{"compound": "TiIrSi", "space_group": "Pnma, #62", "system": "at 15 GPa", "method": "r2SCAN", "unit-cell parameter a [Å]": 6.113, "cell length b [Å]": 3.780, "length of lattice vector c [Å]": 7.103, "ρ_calc [g/cm^3]": 10.85, "average nearest-neighbor distance ⟨dNN⟩ [Å]": 2.433, "distance from silicon to the closest atom in its first coordination shell [Å]": 2.334}
{"compound": "TiCuAgF8", "space_group": "P3m1, #156", "method": "r2SCAN", "unit-cell parameter a [Å]": 6.366, "length of lattice vector c [Å]": 4.033, "ρ_calc [g/cm^3]": 4.356, "average nearest-neighbor distance ⟨dNN⟩ [Å]": 1.925, "distance from fluorine to the closest atom in its first coordination shell [Å]": 1.860, "longest F–neighbour distance in the first coordination sphere [Å]": 2.025}
{"compound": "Ti2Zr2O", "space_group": "P4/mmm", "system": "+1.6% biaxial strain in the (110) plane", "method": "r2SCAN", "unit-cell parameter a [Å]": 4.531, "length of lattice vector c [Å]": 4.147, "ρ_calc [g/cm^3]": 5.739, "average nearest-neighbor distance ⟨dNN⟩ [Å]": 2.350, "distance from zirconium to the closest atom in its first coordination shell [Å]": 2.266, "longest Zr–neighbour distance in the first coordination sphere [Å]": 2.266}
{"compound": "CoPdNi2Si4", "space_group": "Pm, #6", "system": "-1.5% biaxial strain in the (001) plane", "method": "r2SCAN", "unit-cell parameter a [Å]": 5.212, "cell length b [Å]": 3.211, "length of lattice vector c [Å]": 5.884, "ρ_calc [g/cm^3]": 6.664, "average nearest-neighbor distance ⟨dNN⟩ [Å]": 2.281, "distance from silicon to the closest atom in its first coordination shell [Å]": 2.220}
{"compound": "Y2Pt4ZnGa3", "space_group": "P-4m2, #115", "method": "r2SCAN", "unit-cell parameter a [Å]": 4.069, "length of lattice vector c [Å]": 10.99, "ρ_calc [g/cm^3]": 11.25, "average nearest-neighbor distance ⟨dNN⟩ [Å]": 2.615}
{"compound": "FeRh2In", "space_group": "P4/mmm", "method": "PBEsol", "unit-cell parameter a [Å]": 3.089, "length of lattice vector c [Å]": 6.125, "ρ_calc [g/cm^3]": 10.69, "average nearest-neighbor distance ⟨dNN⟩ [Å]": 2.632}
{"compound": "CsAsH", "space_group": "C2/m, #12", "method": "r2SCAN", "unit-cell parameter a [Å]": 12.16, "cell length b [Å]": 5.702, "length of lattice vector c [Å]": 5.136, "ρ_calc [g/cm^3]": 3.897, "average nearest-neighbor distance ⟨dNN⟩ [Å]": 2.064, "interaxial angle β in the conventional cell [°]": 91.24}
{"compound": "Hf5TiC2N4", "space_group": "C2/m, #12", "system": "+1.5% biaxial strain in the (001) plane", "method": "r2SCAN", "unit-cell parameter a [Å]": 16.77, "cell length b [Å]": 3.237, "length of lattice vector c [Å]": 5.517, "ρ_calc [g/cm^3]": 12.01, "average nearest-neighbor distance ⟨dNN⟩ [Å]": 2.243, "distance from carbon to the closest atom in its first coordination shell [Å]": 2.218}
{"compound": "NiPtCuAl3", "space_group": "Pmm2", "system": "at 5 GPa", "method": "r2SCAN", "unit-cell parameter a [Å]": 4.141, "cell length b [Å]": 4.140, "length of lattice vector c [Å]": 5.377, "ρ_calc [g/cm^3]": 7.175, "average nearest-neighbor distance ⟨dNN⟩ [Å]": 2.431, "distance from aluminum to the closest atom in its first coordination shell [Å]": 2.443}
{"compound": "Ga2S2Te", "space_group": "R-3m, #166", "system": "-3% biaxial strain in the (0001) plane", "method": "r²SCAN+D3(BJ)", "unit-cell parameter a [Å]": 3.534, "length of lattice vector c [Å]": 28.56, "ρ_calc [g/cm^3]": 5.341, "average nearest-neighbor distance ⟨dNN⟩ [Å]": 2.451, "distance from gallium to the closest atom in its first coordination shell [Å]": 2.330, "longest Ga–neighbour distance in the first coordination sphere [Å]": 2.330}
{"compound": "SnTe", "space_group": "I4/mmm, #139", "method": "r2SCAN", "unit-cell parameter a [Å]": 4.527, "length of lattice vector c [Å]": 13.37, "ρ_calc [g/cm^3]": 5.970, "average nearest-neighbor distance ⟨dNN⟩ [Å]": 2.918, "closest interatomic contact involving tin [Å]": 2.918, "experiment": "SnTe (rock salt, Fm-3m): density = 6.44 g/cm³ (300 K)"}
{"compound": "Cs2Sr2PAs", "space_group": "P4mm, #99", "method": "HSE06", "unit-cell parameter a [Å]": 5.432, "length of lattice vector c [Å]": 8.211, "ρ_calc [g/cm^3]": 3.749, "average nearest-neighbor distance ⟨dNN⟩ [Å]": 3.254, "distance from cesium to the closest atom in its first coordination shell [Å]": 3.577, "longest Cs–neighbour distance in the first coordination sphere [Å]": 3.607}
{"compound": "MnCo4Pt", "space_group": "P2/m, #10", "method": "PBEsol", "unit-cell parameter a [Å]": 4.379, "cell length b [Å]": 2.577, "length of lattice vector c [Å]": 6.196, "ρ_calc [g/cm^3]": 11.54, "average nearest-neighbor distance ⟨dNN⟩ [Å]": 2.446, "interaxial angle β in the conventional cell [°]": 90.87}
{"compound": "C14N2H6SeS", "space_group": "P1, #1", "system": "at 6 GPa", "method": "r²SCAN+D3(BJ)", "unit-cell parameter a [Å]": 3.432, "cell length b [Å]": 5.384, "length of lattice vector c [Å]": 11.89, "ρ_calc [g/cm^3]": 2.399, "average nearest-neighbor distance ⟨dNN⟩ [Å]": 1.250, "distance from selenium to the closest atom in its first coordination shell [Å]": 1.851}
{"compound": "Ba2Cu3O5", "space_group": "Immm, #71", "method": "r2SCAN", "unit-cell parameter a [Å]": 3.779, "cell length b [Å]": 3.981, "length of lattice vector c [Å]": 18.34, "ρ_calc [g/cm^3]": 6.563, "average nearest-neighbor distance ⟨dNN⟩ [Å]": 2.111}
{"compound": "Fe5Pt3", "space_group": "C2/m, #12", "method": "PBEsol", "unit-cell parameter a [Å]": 9.122, "cell length b [Å]": 5.300, "length of lattice vector c [Å]": 4.565, "ρ_calc [g/cm^3]": 13.76, "average nearest-neighbor distance ⟨dNN⟩ [Å]": 2.619, "interaxial angle β in the conventional cell [°]": 109.0}
{"compound": "CoNi5Cu4", "space_group": "P4/mmm, #123", "method": "PBEsol", "unit-cell parameter a [Å]": 2.470, "length of lattice vector c [Å]": 17.57, "ρ_calc [g/cm^3]": 9.402, "average nearest-neighbor distance ⟨dNN⟩ [Å]": 2.456, "distance from nickel to the closest atom in its first coordination shell [Å]": 2.424, "longest Ni–neighbour distance in the first coordination sphere [Å]": 2.508}
{"compound": "CsH5P2O8", "space_group": "P-1, #2", "system": "-1.5% biaxial strain in the (100) plane", "method": "r2SCAN", "unit-cell parameter a [Å]": 6.843, "cell length b [Å]": 7.670, "length of lattice vector c [Å]": 8.022, "ρ_calc [g/cm^3]": 2.863, "average nearest-neighbor distance ⟨dNN⟩ [Å]": 1.321, "distance from hydrogen to the closest atom in its first coordination shell [Å]": 0.971}
{"compound": "Hg3Zn4Te7", "space_group": "R3m", "system": "-3% biaxial strain in the (0001) plane", "method": "r2SCAN", "unit-cell parameter a [Å]": 4.324, "length of lattice vector c [Å]": 78.43, "ρ_calc [g/cm^3]": 6.892, "average nearest-neighbor distance ⟨dNN⟩ [Å]": 2.679, "distance from tellurium to the closest atom in its first coordination shell [Å]": 2.629, "longest Te–neighbour distance in the first coordination sphere [Å]": 2.795}
{"compound": "Ti2V2C3", "space_group": "R3m, #160", "system": "-1% biaxial strain in the (0001) plane", "method": "r2SCAN", "unit-cell parameter a [Å]": 2.980, "length of lattice vector c [Å]": 28.64, "ρ_calc [g/cm^3]": 5.285, "average nearest-neighbor distance ⟨dNN⟩ [Å]": 2.046, "distance from titanium to the closest atom in its first coordination shell [Å]": 2.064, "longest Ti–neighbour distance in the first coordination sphere [Å]": 2.233}
{"compound": "Ir2AgCu3Al2", "space_group": "R3m, #160", "system": "+1% biaxial strain in the (0001) plane", "method": "r2SCAN", "unit-cell parameter a [Å]": 4.288, "length of lattice vector c [Å]": 20.40, "ρ_calc [g/cm^3]": 11.30, "average nearest-neighbor distance ⟨dNN⟩ [Å]": 2.509, "distance from silver to the closest atom in its first coordination shell [Å]": 2.545, "longest Ag–neighbour distance in the first coordination sphere [Å]": 2.641}
{"compound": "Nb2SSeTe2", "space_group": "P3m1, #156", "system": "P3m1 order with 0% unlike pairs", "method": "r²SCAN+rVV10", "unit-cell parameter a [Å]": 3.548, "length of lattice vector c [Å]": 26.75, "ρ_calc [g/cm^3]": 6.288, "average nearest-neighbor distance ⟨dNN⟩ [Å]": 2.626}
{"compound": "Cd6S2SeTe3", "space_group": "P3m1", "system": "+1% uniaxial strain along [0001]", "method": "HSE06", "unit-cell parameter a [Å]": 4.416, "length of lattice vector c [Å]": 22.00, "ρ_calc [g/cm^3]": 5.364, "average nearest-neighbor distance ⟨dNN⟩ [Å]": 2.658, "distance from selenium to the closest atom in its first coordination shell [Å]": 2.666, "longest Se–neighbour distance in the first coordination sphere [Å]": 2.690}
{"compound": "C10H4Bi2S2", "space_group": "P21/c, #14", "system": "+2% biaxial strain in the (001) plane", "method": "r²SCAN+D3(BJ)", "unit-cell parameter a [Å]": 3.600, "cell length b [Å]": 9.145, "length of lattice vector c [Å]": 16.17, "ρ_calc [g/cm^3]": 3.834, "average nearest-neighbor distance ⟨dNN⟩ [Å]": 1.384, "distance from sulfur to the closest atom in its first coordination shell [Å]": 1.708}
{"compound": "Si5Ge3Sn2", "space_group": "Cm, #8", "system": "+0.75% uniaxial strain along [001]", "method": "r2SCAN", "unit-cell parameter a [Å]": 13.43, "cell length b [Å]": 4.034, "length of lattice vector c [Å]": 9.976, "ρ_calc [g/cm^3]": 4.211, "average nearest-neighbor distance ⟨dNN⟩ [Å]": 2.430, "distance from tin to the closest atom in its first coordination shell [Å]": 2.587}
{"compound": "Hf4ScGaN2", "space_group": "P-6m2, #187", "system": "+2% uniaxial strain along [1-100]", "method": "r2SCAN", "unit-cell parameter a [Å]": 3.267, "length of lattice vector c [Å]": 14.56, "ρ_calc [g/cm^3]": 10.70, "average nearest-neighbor distance ⟨dNN⟩ [Å]": 2.432, "distance from hafnium to the closest atom in its first coordination shell [Å]": 2.215, "longest Hf–neighbour distance in the first coordination sphere [Å]": 2.304}
{"compound": "NbTa3C2", "space_group": "C2/m", "system": "+1.5% biaxial strain in the (001) plane", "method": "r2SCAN", "unit-cell parameter a [Å]": 10.05, "cell length b [Å]": 6.333, "length of lattice vector c [Å]": 7.303, "ρ_calc [g/cm^3]": 12.88, "average nearest-neighbor distance ⟨dNN⟩ [Å]": 2.186, "distance from niobium to the closest atom in its first coordination shell [Å]": 2.188}
{"compound": "MnCo3", "space_group": "P63/mmc, #194", "system": "+2% biaxial strain in the (0001) plane", "method": "PBEsol", "unit-cell parameter a [Å]": 4.961, "length of lattice vector c [Å]": 3.851, "ρ_calc [g/cm^3]": 9.376, "average nearest-neighbor distance ⟨dNN⟩ [Å]": 2.395, "distance from manganese to the closest atom in its first coordination shell [Å]": 2.395, "longest Mn–neighbour distance in the first coordination sphere [Å]": 2.481}
{"compound": "PdO2F2", "space_group": "P-1", "method": "HSE06+D3", "unit-cell parameter a [Å]": 4.856, "cell length b [Å]": 5.378, "length of lattice vector c [Å]": 5.636, "ρ_calc [g/cm^3]": 4.567, "average nearest-neighbor distance ⟨dNN⟩ [Å]": 1.693, "distance from fluorine to the closest atom in its first coordination shell [Å]": 1.972}
{"compound": "ZnNbVO6", "space_group": "Cm, #8", "system": "-2% uniaxial strain along [100]", "method": "HSE06", "unit-cell parameter a [Å]": 9.350, "cell length b [Å]": 3.665, "length of lattice vector c [Å]": 6.585, "ρ_calc [g/cm^3]": 4.831, "average nearest-neighbor distance ⟨dNN⟩ [Å]": 1.792, "distance from oxygen to the closest atom in its first coordination shell [Å]": 1.610}
{"compound": "1T-TaS2", "space_group": "P-3m1, #164", "system": "-2% uniaxial strain along [11-20]", "method": "r²SCAN+D3(BJ)", "unit-cell parameter a [Å]": 3.360, "length of lattice vector c [Å]": 5.935, "ρ_calc [g/cm^3]": 7.103, "average nearest-neighbor distance ⟨dNN⟩ [Å]": 2.457, "distance from tantalum to the closest atom in its first coordination shell [Å]": 2.457, "longest Ta–neighbour distance in the first coordination sphere [Å]": 2.467, "experiment": "unstrained TaS2 (1s, P-3m1): density = 7.16 g/cm³ (x-ray); unstrained TaS2 (octahedral coordination, P-3m1): a = 3.36, c = 5.9 Å"}
{"compound": "Cu2HgGeTe4", "space_group": "Fmm2, #42", "method": "r2SCAN", "unit-cell parameter a [Å]": 8.748, "cell length b [Å]": 8.752, "length of lattice vector c [Å]": 11.99, "ρ_calc [g/cm^3]": 6.590, "average nearest-neighbor distance ⟨dNN⟩ [Å]": 2.613, "experiment": "Cu2HgGeTe4 (tetragonal, I-42m): density = 6.743 g/cm³ (calculated from X-ray cell)"}